Within ωB97M-V//r2SCAN+rVV10, the reaction N-Hf(NMe2)3* + NH3 → N-Hf(NH2)(NMe2)2* + HNMe2 (co-reactant's ligand exchange; following N-H* + Hf(NMe2)4 → N-Hf(NMe2)3* + HNMe2; the grafted Hf is bonded to one NH and one NH2 of the surface) on β-Si₃N₄ (0001) surface with NH₂ and NH densities of 6.0 and 6.0 nm⁻², respectively (A = 1.50 nm² per surface cell) (remark: not checked against measurements) is found to have a reactant adsorption energy (negative if bound) of -0.68 eV, a reaction energy with both reactants and products at infinite separation of 0.19 eV, a reaction energy from separated reactants to separated products, best site found of -0.04 eV, an energy of reaction from isolated reactants to adsorbed products, before any product desorbs of -0.16 eV and a ΔE_des of the gaseous product of 0.35 eV.

Within DD-PBE0 on HSE06 geometries, a vacant N site in Ga1 N1 (charge 0, spin 1/2, about Cs symmetry, nucleus: Ga with 4 N at 1.94 to 1.95 Å, 3.2 Å from the atom with the most spin) is found to have a nuclear quadrupole coupling constant (NQCC) of gallium-69 of 2.95 MHz and a net spin within the atom's Voronoi cell of 0.011 electrons.